Computed values

- SiOCN (amorphous, 11 at% H, model formula Si40O40N18C10H14), reaction Si-O + HBr → Si-Br + H-O of one molecule with one Si-O bond, at one 1.67 Å bond picked for a low product, with the attacked Si bonded to 3 O and 1 C, and the leaving O to 2 Si at an angle of 153° to the bond, in the product: r2SCAN+rVV10 (remark: the glass is a bond-switching model) d(Si–O) between the attacked and leaving atoms 3.22 Å, distance between the attacked Si and the Br of the molecule 2.27 Å, r(Br_mol···H_transferred) 2.35 Å, O(leaving)–H(transferred) distance 0.97 Å
- amorphous phase of MgSiO3, reaction Si-O + HBr → Si-Br + H-O of one molecule with one Si-O bond, at one 1.66 Å bond picked for a low transition state and for a low product, with the attacked Si bonded to 4 O, and the leaving O to 1 Si and 2 Mg at angles of 93° and 115° to the bond, in the product: r2SCAN+rVV10 (remark: a learned potential made the glass; other bonds change too; the molecule splits at another bond first; the attacked bond doesn't fully break) d(Si–O) between the attacked and leaving atoms 1.75 Å, distance between the attacked Si and the Br of the molecule 2.48 Å, r(Br_mol···H_transferred) 3.35 Å, O(leaving)–H(transferred) distance 0.97 Å
- amorphous phase of CaMgSi2O6, reaction Si-O + NH3 → Si-NH2 + H-O of one molecule with one Si-O bond, molecule placed beside a representative 1.68 Å Si–O bond prior to reaction, attacked Si with 4 O neighbours, leaving O with 2 Si and 1 Mg at 96°, 126° to the bond: r2SCAN+rVV10 (remark: a learned potential made the glass; other bonds change too) d(Si–O) between the attacked and leaving atoms 1.69 Å, distance between the attacked Si and the N of the molecule 2.96 Å, r(N_mol···H_transferred) 1.02 Å, O(leaving)–H(transferred) distance 2.14 Å